Computed values

| Compound | Case | Functional | Remark | Result |
|---|---|---|---|---|
| bulk AlP (F-43m) in which Sn substitutes for 6.25% of the Al (N_Sn = 1.5×10²¹ cm⁻³) | periodic array of neutral dopants, at the undoped r2SCAN lattice, no spin-orbit coupling | TASK on r2SCAN geometries | not checked against measurements | shift of the valence band maximum on doping, referenced to the host atomic cores -0.069 eV; valence-band-edge spectral weight after doping 99 %; tin character of the valence band edge 1.7 %; dopant-induced CB edge shift (host-core reference) -0.141 eV; fraction of spectral weight preserved at the conduction band edge 99 %; Sn-projected weight of the conduction-band edge 8.5 % |
| N-doped InSb (F-43m, 4.5×10²⁰ cm⁻³, 3.12% of Sb sites substituted) | periodic array of neutral dopants, at the undoped r2SCAN+rVV10 lattice, no spin-orbit coupling | LAK on r2SCAN geometries | not checked against measurements; the doped cell's gap is inverted; the doped cell is a semimetal | shift of the valence band maximum on doping, referenced to the host atomic cores -0.034 eV; valence-band-edge spectral weight after doping 92 %; nitrogen character of the valence band edge 1.0 %; dopant-induced CB edge shift (host-core reference) -0.585 eV; fraction of spectral weight preserved at the conduction band edge 58 %; N-projected weight of the conduction-band edge 3.6 % |
| MgZnO2 (Pmc21) with Sn replacing 12.5% of the Mg atoms, i.e. 2.6×10²¹ Sn atoms per cm³ | ordered alloy, periodic array of neutral dopants, at the undoped r2SCAN lattice, no spin-orbit coupling | DFT-r2SCAN | not checked against measurements; the host is distorted throughout the cell | shift of the valence band maximum on doping, referenced to the host atomic cores -0.069 eV; valence-band-edge spectral weight after doping 81 %; tin character of the valence band edge 0.1 % |
| H-substituted rutile GeO2 (P42/mnm) ([H] = 2.2×10²¹ cm⁻³, 3.12% of O sites) | periodic array of neutral dopants, at the undoped r2SCAN lattice, no spin-orbit coupling | HSE06 on r2SCAN geometries | not checked against measurements; dopant states pin the Fermi level, so the carrier count is an estimate | shift of the valence band maximum on doping, referenced to the host atomic cores -0.101 eV; valence-band-edge spectral weight after doping 94 %; hydrogen character of the valence band edge 0.0 %; dopant-induced CB edge shift (host-core reference) 0.230 eV; fraction of spectral weight preserved at the conduction band edge 93 %; H-projected weight of the conduction-band edge 2.1 % |
| 2H-phase MoS2 (P63/mmc) with 2% Re-for-Mo substitution (dopant concentration 3.7×10²⁰ cm⁻³) | bulk layered crystal, periodic array of neutral dopants, at the undoped r2SCAN+rVV10 lattice, no spin-orbit coupling | r2SCAN on r2SCAN+rVV10 geometries | not checked against measurements | shift of the valence band maximum on doping, referenced to the host atomic cores -0.018 eV; valence-band-edge spectral weight after doping 99 %; rhenium character of the valence band edge 1.0 %; dopant-induced CB edge shift (host-core reference) -0.032 eV; fraction of spectral weight preserved at the conduction band edge 95 %; Re-projected weight of the conduction-band edge 7.7 % |
| 2H-phase MoS2 (P63/mmc) with 1.56% Br-for-S substitution (dopant concentration 5.8×10²⁰ cm⁻³) | bulk layered crystal, periodic array of neutral dopants, at the undoped r2SCAN+rVV10 lattice, site symmetry m, no spin-orbit coupling | r2SCAN on r2SCAN+rVV10 geometries | not checked against measurements; another form is close in energy, and other methods may prefer it | shift of the valence band maximum on doping, referenced to the host atomic cores -0.011 eV; valence-band-edge spectral weight after doping 99 %; bromine character of the valence band edge 0.2 %; minority-minus-majority spin splitting of the valence band maximum (VBM) 0.018 eV; dopant-induced CB edge shift (host-core reference) -0.024 eV; fraction of spectral weight preserved at the conduction band edge 76 % |
| bulk AlP (F-43m) in which C substitutes for 6.25% of the Al (N_C = 1.5×10²¹ cm⁻³) | periodic array of neutral dopants, at the undoped r2SCAN lattice, no spin-orbit coupling | DFT-r2SCAN | not checked against measurements | shift of the valence band maximum on doping, referenced to the host atomic cores 0.068 eV; valence-band-edge spectral weight after doping 94 %; carbon character of the valence band edge 0.8 %; minority-minus-majority spin splitting of the valence band maximum (VBM) 0.025 eV; dopant-induced CB edge shift (host-core reference) 0.002 eV; fraction of spectral weight preserved at the conduction band edge 92 % |
| 4H-SiC (P63mc) with O on 1.56% of the C sites (7.6×10²⁰ cm⁻³) | periodic array of neutral dopants, site beside 4 Si (quasi-cubic), at the undoped r2SCAN lattice, site symmetry m, no spin-orbit coupling | HSE06 on r2SCAN geometries | not checked against measurements; another form is close in energy, and other methods may prefer it | shift of the valence band maximum on doping, referenced to the host atomic cores -0.045 eV; valence-band-edge spectral weight after doping 94 %; oxygen character of the valence band edge 0.6 %; dopant-induced CB edge shift (host-core reference) 0.018 eV; fraction of spectral weight preserved at the conduction band edge 75 %; O-projected weight of the conduction-band edge 0.2 % |
| P-4m2 phase of Si3Ge in which lead substitutes for 4.17% of the silicon atoms (1.5×10²¹ dopants per cm³) | ordered alloy, periodic array of neutral dopants, site beside 2 Si and 2 Ge, at the undoped r2SCAN lattice, site symmetry mm2, no spin-orbit coupling | HSE06 on r2SCAN geometries | not checked against measurements; another form is close in energy, and other methods may prefer it | shift of the valence band maximum on doping, referenced to the host atomic cores 0.114 eV; valence-band-edge spectral weight after doping 92 %; lead character of the valence band edge 7.7 %; dopant-induced CB edge shift (host-core reference) 0.007 eV; fraction of spectral weight preserved at the conduction band edge 97 %; Pb-projected weight of the conduction-band edge 2.1 % |
| cubic ZnS (F-43m) with Al on 6.25% of the Zn sites (1.6×10²¹ cm⁻³) | periodic array of neutral dopants, at the undoped r2SCAN lattice, no spin-orbit coupling | TASK on r2SCAN geometries | not checked against measurements | shift of the valence band maximum on doping, referenced to the host atomic cores -0.125 eV; valence-band-edge spectral weight after doping 94 %; aluminum character of the valence band edge 0.2 %; dopant-induced CB edge shift (host-core reference) -0.123 eV; fraction of spectral weight preserved at the conduction band edge 100 %; Al-projected weight of the conduction-band edge 2.2 % |
| MgZnO2 (Pmc21) with Ce replacing 6.25% of the Mg atoms, i.e. 1.3×10²¹ Ce atoms per cm³ | ordered alloy, periodic array of neutral dopants, at the undoped r2SCAN lattice, no spin-orbit coupling | HSE06 on r2SCAN geometries | not checked against measurements | shift of the valence band maximum on doping, referenced to the host atomic cores -0.062 eV; valence-band-edge spectral weight after doping 93 %; cerium character of the valence band edge 0.2 %; dopant-induced CB edge shift (host-core reference) -0.169 eV; fraction of spectral weight preserved at the conduction band edge 95 %; Ce-projected weight of the conduction-band edge 2.5 % |
| SnO2 (tetragonal, P42/mnm) with 3.12% Se occupancy of the O site (1.7×10²¹ cm⁻³) | periodic array of neutral dopants, at the undoped r2SCAN lattice, site symmetry m, no spin-orbit coupling | HSE06 on r2SCAN geometries | not checked against measurements; another form is close in energy, and other methods may prefer it | shift of the valence band maximum on doping, referenced to the host atomic cores -0.136 eV; valence-band-edge spectral weight after doping 81 %; selenium character of the valence band edge 1.3 %; dopant-induced CB edge shift (host-core reference) 0.173 eV; fraction of spectral weight preserved at the conduction band edge 94 %; Se-projected weight of the conduction-band edge 3.0 % |